Computed values

According to DFT (PBEsol), a neutral Si-on-Au antisite in CoAuSi2 (Pmn21) (32-atom cell, from the pure elements) has a formation enthalpy of 0.50 eV.

According to DFT-LDA, a neutral Re interstitial in TaMo2ReS8 (Pmm2) (24-atom cell, from the pure elements) (remark: doubtful: it includes the strain energy of another functional's geometry) has a formation enthalpy of 3.83 eV.

At the rev-vdW-DF2 level, neutral V_{O} in CrOBr (Pmmn) (24-atom supercell, referenced to the pure elements) shows a formation enthalpy of 4.94 eV.

According to DFT-LDA, a neutral B interstitial in Ti (Fm-3m) (27-atom cell, from the pure elements) (remark: doubtful: it includes the strain energy of another functional's geometry) has a formation enthalpy of -0.74 eV.

At the DFT (PBE) level, neutral Te_{Ge} in Sn2GeSTe2 (P3m1) (24-atom supercell, referenced to the pure elements) shows a formation enthalpy of 1.28 eV.

According to DFT (PBE), a neutral Al-on-Sb antisite (next to 4 Ga) in Ga2Al3As3Sb2 (P1) (30-atom cell, from the pure elements) (remark: doubtful: it includes the strain energy of another functional's geometry) has a formation enthalpy of 1.18 eV.

At the PW91 level, neutral Li_{i} in chalcopyrite MgSiAs2 (32-atom supercell, referenced to the pure elements) (remark: doubtful: it includes the strain energy of another functional's geometry) shows a formation enthalpy of 0.48 eV.

According to MACE-MPA-0 (machine-learned potential), neutral Zr_{i} in Zr4WC5 (R-3m) (30-atom supercell, referenced to the pure elements) has a formation enthalpy of 5.30 eV.

According to PET-OMAD-S (machine-learned potential), neutral V_{Nb} in ordered Ta0.5Nb0.5C (Pmma) (32-atom supercell, referenced to the pure elements) has a formation enthalpy of 5.86 eV.

At the DFT (PBEsol) level, neutral F_{i} in wurtzite GaAs (36-atom cell, As-rich growth conditions) shows a formation enthalpy of -1.91 eV.

According to PET-OMat-S (machine-learned potential), neutral V_{N} (5-fold site) in NaSi2N3 (Cm) (36-atom supercell, referenced to the pure elements) has a formation enthalpy of 4.07 eV.

According to DFT-LDA, neutral O_{i} in TiS2 (P-3m1) (27-atom cell, S-rich growth conditions) (remark: doubtful: it includes the strain energy of another functional's geometry) has a formation enthalpy of -0.80 eV.

According to MACE-MPA-0 (machine-learned potential), a neutral Li-on-Mg antisite in Li2MgAg4Zn (R-3m) (32-atom cell, from the pure elements) has a formation enthalpy of 0.04 eV.

According to DFT-LDA, neutral H_{i} in ordered Ge0.8Si0.2 (C2/m) (30-atom cell, Si-rich growth conditions) has a formation enthalpy of 1.15 eV.

According to DFT (PBE), neutral Zr_{Y} (site 1 of 3) in YHfZr2 (P3m1) (48-atom supercell, referenced to the pure elements) has a formation enthalpy of -0.25 eV.

According to PET-OMat-S (machine-learned potential), a neutral Al vacancy in D019 YAl3 (P63/mmc) (24-atom cell, Al-rich) has a formation enthalpy of 1.34 eV.

According to DFT-LDA, a neutral C vacancy in Ti2CN (R-3m) (32-atom cell, from the pure elements) has a formation enthalpy of 0.98 eV.

At the DFT (PBEsol) level, a neutral O vacancy (next to 2 Ru and 1 W) in WRu2IrO8 (Cmmm) (24-atom cell, from the pure elements) shows a formation enthalpy of 4.35 eV.

At the optB86b-vdW level, neutral H_{i} in TaMo3S8 (P-6m2) (36-atom supercell, referenced to the pure elements) (remark: doubtful: it includes the strain energy of another functional's geometry) shows a formation enthalpy of 1.40 eV.

According to PET-OMat-S (machine-learned potential), neutral V_{Si} (next to 6 Ni and 3 Pd) in PdNiSi (P31m) (27-atom supercell, referenced to the pure elements) has a formation enthalpy of 3.00 eV.

According to DFT (PBEsol), a neutral Li vacancy in InLiO (P4/mmm) (24-atom cell, from the pure elements) has a formation enthalpy of 3.10 eV.

According to PET-OMAD-S (machine-learned potential), neutral Te_{S} (site 1 of 2) in ordered PbS0.5Se0.25Te0.25 (P2/m) (32-atom supercell, referenced to the pure elements) has a formation enthalpy of 0.75 eV.

According to SevenNet-l3i5 (machine-learned potential), neutral Vac_{N} (next to 3 Nb and 3 V) in TaNbVN3 (P3m1) (24-atom supercell, referenced to the pure elements) has a formation enthalpy of 2.23 eV.

According to DFT (PBE), a neutral Sn vacancy in HfZrSnSe6 (P3m1) (36-atom cell, from the pure elements) (remark: doubtful: it includes the strain energy of another functional's geometry) has a formation enthalpy of 4.05 eV.

At the DFT (PBE) level, neutral V_{Sn} (site 3 of 3) in ordered Sn0.375Si0.125Ge0.5 (P3m1) (32-atom supercell, referenced to the pure elements) shows a formation enthalpy of 2.24 eV.

According to PET-OMat-S (machine-learned potential), neutral V_{N} (next to 6 Zr) in HfZr2CN2 (P3m1) (24-atom supercell, referenced to the pure elements) has a formation enthalpy of 3.38 eV.

At the DFT (PBE) level, neutral Hf_{Nb} in Hf3Nb2Ga3 (P63/mcm) (32-atom supercell, referenced to the pure elements) (remark: doubtful: it includes the strain energy of another functional's geometry) shows a formation enthalpy of 0.38 eV.

According to DFT (PBEsol), a neutral Si vacancy in pyrite-type SiP2 (Pa-3) (24-atom cell, P-rich) has a formation enthalpy of 2.52 eV.

At the DFT (PBEsol) level, neutral As_{Ga} (4-fold site) in GaAlNAs (P3m1) (32-atom supercell, referenced to the pure elements) (remark: doubtful: it includes the strain energy of another functional's geometry) shows a formation enthalpy of 1.17 eV.

At the r2SCAN meta-GGA level, neutral H_{i} in ε-ZrH2 (24-atom cell, H-rich growth conditions) shows a formation enthalpy of 0.51 eV.

At the RPBE level, neutral V_{O} (next to 3 In and 1 Mg) in ordered Mg0.5Cd0.5In2O4 (F-43m) (28-atom supercell, referenced to the pure elements) (remark: doubtful: it includes the strain energy of another functional's geometry) shows a formation enthalpy of 3.93 eV.

According to r2SCAN meta-GGA, a neutral Sb vacancy in InGa2SbBi2 (P3m1) (24-atom cell, from the pure elements) has a formation enthalpy of 2.42 eV.